At the PET-MAD-S 1.6 (machine-learned potential) level, β-Si3N4 (space group P63/m) (started as P63/m) shows an energy relative to the I-43d phase of -93.16 meV/atom.